{"formula": "CCHCHCHC* → CHCHCHC* + C* reaction on aluminum-terminated θ-CuAl₂(001)", "xc": "rev-vdW-DF2", "C–C separation in the transition state of the bond undergoing scission [angstrom]": 2.26, "magnitude of the TS imaginary frequency with the slab atoms held fixed [1/cm]": 199, "net charge on the adsorbate at the saddle point (Bader partitioning) [e]": -4.62, "zero-point energy correction to the forward activation energy [eV]": -0.06}
{"formula": "elementary step CHCHCHCCH* → CHCHCCH* + CH* over (Ni,Si)-terminated NiSi(010) indexed with b < a < c", "xc": "rev-vdW-DF2", "C–C separation in the transition state of the bond undergoing scission [angstrom]": 2.21, "magnitude of the TS imaginary frequency with the slab atoms held fixed [1/cm]": 404, "net charge on the adsorbate at the saddle point (Bader partitioning) [e]": -3.01, "zero-point energy correction to the forward activation energy [eV]": -0.11}
{"formula": "the reaction CH3C* → CH3* + C* on Cu(111)", "xc": "rev-vdW-DF2", "C–C separation in the transition state of the bond undergoing scission [angstrom]": 2.43, "magnitude of the TS imaginary frequency with the slab atoms held fixed [1/cm]": 125, "net charge on the adsorbate at the saddle point (Bader partitioning) [e]": -0.66, "zero-point energy correction to the forward activation energy [eV]": -0.07}
{"formula": "surface reaction CHCHCHCCH_ads → CHCHCH_ads + CHC_ads on TaSi₂(101̄2), Si termination", "xc": "rev-vdW-DF2", "C–C separation in the transition state of the bond undergoing scission [angstrom]": 2.25, "magnitude of the TS imaginary frequency with the slab atoms held fixed [1/cm]": 376, "net charge on the adsorbate at the saddle point (Bader partitioning) [e]": -2.89, "zero-point energy correction to the forward activation energy [eV]": -0.10}
{"formula": "the reaction C2H4* → 2 CH2* on Al/Co-terminated CoAl(110)", "xc": "rev-vdW-DF2", "remark": "the program warned about an electronic state", "C–C separation in the transition state of the bond undergoing scission [angstrom]": 1.98, "magnitude of the TS imaginary frequency with the slab atoms held fixed [1/cm]": 477, "net charge on the adsorbate at the saddle point (Bader partitioning) [e]": -1.06, "zero-point energy correction to the forward activation energy [eV]": -0.08}
{"formula": "CCHCHCHCHCO(ads) → CHCHCHCHC(ads) + CO(ads) on Rh(111)", "xc": "rev-vdW-DF2", "C–C separation in the transition state of the bond undergoing scission [angstrom]": 1.78, "magnitude of the TS imaginary frequency with the slab atoms held fixed [1/cm]": 450, "net charge on the adsorbate at the saddle point (Bader partitioning) [e]": -0.56, "zero-point energy correction to the forward activation energy [eV]": -0.07}
{"formula": "CH₂CH(ads) → CH₂(ads) + CH(ads) on Ru(101̄1)", "xc": "rev-vdW-DF2", "C–C separation in the transition state of the bond undergoing scission [angstrom]": 1.92, "magnitude of the TS imaginary frequency with the slab atoms held fixed [1/cm]": 421, "net charge on the adsorbate at the saddle point (Bader partitioning) [e]": -0.65, "zero-point energy correction to the forward activation energy [eV]": -0.06}
{"formula": "bond scission in adsorbed NCCN to give 2 CN* on Mo(321)", "xc": "rev-vdW-DF2", "C–C separation in the transition state of the bond undergoing scission [angstrom]": 1.66, "magnitude of the TS imaginary frequency with the slab atoms held fixed [1/cm]": 200, "net charge on the adsorbate at the saddle point (Bader partitioning) [e]": -2.48, "zero-point energy correction to the forward activation energy [eV]": -0.03}
{"formula": "reaction cyclo[CCHCHCHCH]* → CHCHCHCHC* on Si-terminated C54-TiSi2(111)", "xc": "rev-vdW-DF2", "C–C separation in the transition state of the bond undergoing scission [angstrom]": 2.25, "magnitude of the TS imaginary frequency with the slab atoms held fixed [1/cm]": 76, "net charge on the adsorbate at the saddle point (Bader partitioning) [e]": -2.18, "zero-point energy correction to the forward activation energy [eV]": -0.14}
{"formula": "elementary step CH₃C(CH₂)NC(CH₃)NC(CH₂)CH₃* → CH₃C(CH₂)NC(CH₃)NCCH₃* + CH₂* on Ni-terminated δ-phase Ni₂Si(100) (b < a < c setting)", "xc": "rev-vdW-DF2", "C–C separation in the transition state of the bond undergoing scission [angstrom]": 2.11, "magnitude of the TS imaginary frequency with the slab atoms held fixed [1/cm]": 198, "net charge on the adsorbate at the saddle point (Bader partitioning) [e]": -1.10, "zero-point energy correction to the forward activation energy [eV]": -0.10}
{"formula": "reaction chain-C6* → 2 CCC* on Al/Ir-terminated IrAl(110)", "case": "chain-C6: a chain of bare carbon atoms", "xc": "rev-vdW-DF2", "C–C separation in the transition state of the bond undergoing scission [angstrom]": 2.36, "magnitude of the TS imaginary frequency with the slab atoms held fixed [1/cm]": 441, "net charge on the adsorbate at the saddle point (Bader partitioning) [e]": -1.98, "zero-point energy correction to the forward activation energy [eV]": -0.05}
{"formula": "dissociation of adsorbed CHCCHCHC to adsorbed CHCCH and CHC on N-terminated ε-TaN(101̄1)", "xc": "rev-vdW-DF2", "remark": "the barrier may be far too high, as the path may not begin at the reactant's lowest pose", "C–C separation in the transition state of the bond undergoing scission [angstrom]": 2.00, "magnitude of the TS imaginary frequency with the slab atoms held fixed [1/cm]": 176, "net charge on the adsorbate at the saddle point (Bader partitioning) [e]": -1.98, "zero-point energy correction to the forward activation energy [eV]": -0.04}
{"formula": "the reaction CH3N(C)CH2C(CH)O* → CH3N(C)CH2CO* + CH* on Ni(111)", "xc": "rev-vdW-DF2", "C–C separation in the transition state of the bond undergoing scission [angstrom]": 1.88, "magnitude of the TS imaginary frequency with the slab atoms held fixed [1/cm]": 369, "net charge on the adsorbate at the saddle point (Bader partitioning) [e]": -0.92, "zero-point energy correction to the forward activation energy [eV]": -0.07}
{"formula": "CCHCHC(C)CC* → CCHCHC(C)C* + C* on Ir(211)", "xc": "rev-vdW-DF2", "C–C separation in the transition state of the bond undergoing scission [angstrom]": 2.02, "magnitude of the TS imaginary frequency with the slab atoms held fixed [1/cm]": 302, "net charge on the adsorbate at the saddle point (Bader partitioning) [e]": -1.16, "zero-point energy correction to the forward activation energy [eV]": -0.06}
{"formula": "the reaction CHCCH* → CHC* + CH* on Al-terminated RuAl(100)", "xc": "rev-vdW-DF2", "C–C separation in the transition state of the bond undergoing scission [angstrom]": 2.28, "magnitude of the TS imaginary frequency with the slab atoms held fixed [1/cm]": 207, "net charge on the adsorbate at the saddle point (Bader partitioning) [e]": -3.12, "zero-point energy correction to the forward activation energy [eV]": -0.09}
{"formula": "reaction CCHCHC* → CHCHC* + C* on Mo/Si-terminated tetragonal MoSi2(110)", "xc": "rev-vdW-DF2", "remark": "the surface itself rearranges; a much lower path may exist", "C–C separation in the transition state of the bond undergoing scission [angstrom]": 1.96, "magnitude of the TS imaginary frequency with the slab atoms held fixed [1/cm]": 325, "net charge on the adsorbate at the saddle point (Bader partitioning) [e]": -4.04, "zero-point energy correction to the forward activation energy [eV]": -0.10}